At the r2SCAN+rVV10 level, triclinic C12H12BIN8Pb [No. 2] shows a dE_g/dP of -140 meV/GPa, a calculated ∂Eg/∂(ln V) of 1.66 eV, a calculated derivative of the smallest direct gap with respect to ln V of 2.26 eV and a bulk modulus of 11.8 GPa. At the r2SCAN meta-GGA level, Sr2Pt3CuGe4 [P-4m2] shows a volume-specific absorption cross-section σ_abs/V of a small sphere in H₂O (400–700 nm) of 29 μm²/μm³ and a volume-specific absorption cross-section σ_abs/V of a small sphere in H₂O (700–1350 nm) of 5.6 μm²/μm³. At the r2SCAN+rVV10 level, triclinic C6H11BrN2O [No. 2] shows a Bader partial charge averaged over C sites of 0.25 e, a Bader partial charge averaged over H sites of 0.28 e, a Bader partial charge averaged over O sites of -1.23 e, a Bader partial charge averaged over N sites of -1.34 e and a Bader partial charge averaged over Br sites of -0.74 e. According to r2SCAN meta-GGA, trigonal V2CsAsO8 [No. 147] has an in-plane (ab) electron effective mass of 2.6 m_e and an electron effective mass along c of 36 m_e.